Computed values

Within PBEsol, Si: silicon with 2 Si removed, in charge state +1, structure 5775fd is found to have an energy from the start of -1.22 eV.